Calculated properties

HSE06 + spin-orbit coupling predicts that an InP/ZnTe heterostructure (substrate: InAs0.5P0.5(110)) (remark: this method failed a lab check: barrier for electrons) has an electron barrier from the first layer into the second of 1.26 eV.
HSE06 + spin-orbit coupling gives In0.25Ga0.75Sb/AlSb on GaSb(001) an electron barrier from the first layer into the second of 0.540 eV, a hole barrier from the first layer into the second of 0.516 eV, a calculated first layer's gap of 0.400 eV and a calculated second layer's gap of 1.46 eV.
a dielectric-dependent hybrid + spin-orbit coupling gives NaTaO3/Ba0.5Pb0.5Hf0.25Ge0.75O3 on LaGaO3(001) (remark: this method failed a lab check: barrier for electrons) an electron barrier from the first layer into the second of -0.143 eV.
HSE06 + spin-orbit coupling gives an InAsP (P content 68.75%)/InP heterostructure (substrate: InP(001)) an electron barrier from the first layer into the second of 0.148 eV, a hole barrier from the first layer into the second of 0.216 eV, a calculated first layer's gap of 1.02 eV and a calculated second layer's gap of 1.38 eV.
HSE06 + spin-orbit coupling gives a Si0.71875Ge0.1875Sn0.09375/SiGe (Ge content 28.125%) heterostructure (substrate: Si0.71875Ge0.28125(001)) an electron barrier from the first layer into the second of 0.0151 eV, a hole barrier from the first layer into the second of 0.270 eV, a calculated first layer's gap of 0.726 eV and a calculated second layer's gap of 1.01 eV.
HSE06 + spin-orbit coupling gives a GaSb/In0.9375Ga0.0625As0.6875Sb0.3125 heterostructure (substrate: GaSb(001)) (remark: a layer has next to no gap) an electron barrier from the first layer into the second of -0.798 eV, a hole barrier from the first layer into the second of 0.234 eV, a calculated first layer's gap of 0.589 eV and a calculated second layer's gap of 0.0250 eV.
a dielectric-dependent hybrid + spin-orbit coupling gives KNb0.75Sb0.25O3/BiScO3 on BaTiO3(001) (remark: this method failed a lab check: barrier for electrons) an electron barrier from the first layer into the second of 0.951 eV.
a dielectric-dependent hybrid + spin-orbit coupling gives a Sr0.5Ca0.5TiO3/Ba0.5Pb0.5Zr0.25Ti0.75O3 heterostructure (substrate: SrTiO3(001)) (remark: this method failed a lab check: barrier for electrons) an electron barrier from the first layer into the second of -0.310 eV.
HSE06 + spin-orbit coupling predicts that an InGaSb (In content 56.25%)/InAlAs (In content 81.25%) heterostructure (substrate: AlSb(001)) has an electron barrier from the first layer into the second of -0.517 eV, a hole barrier from the first layer into the second of 0.719 eV, a calculated first layer's gap of 0.241 eV and a calculated second layer's gap of 0.443 eV.
HSE06 + spin-orbit coupling gives Zn0.1875Cd0.8125Se/Zn0.125Cd0.5Mg0.375S0.4375Se0.5625 on Zn0.25Cd0.75Se(001) an electron barrier from the first layer into the second of 0.452 eV, a hole barrier from the first layer into the second of 0.400 eV, a calculated first layer's gap of 1.49 eV and a calculated second layer's gap of 2.34 eV.
HSE06 + spin-orbit coupling gives an InGaAs (In content 62.5%)/In0.25Al0.75As0.875P0.125 heterostructure (substrate: InP(001)) an electron barrier from the first layer into the second of 0.811 eV, a hole barrier from the first layer into the second of 0.360 eV, a calculated first layer's gap of 0.536 eV and a calculated second layer's gap of 1.71 eV.
HSE06 + spin-orbit coupling predicts that an InP/ZnMgSe (Zn content 31.25%) heterostructure (substrate: InP(110)) (remark: this method failed a lab check: barrier for electrons) has an electron barrier from the first layer into the second of 0.526 eV.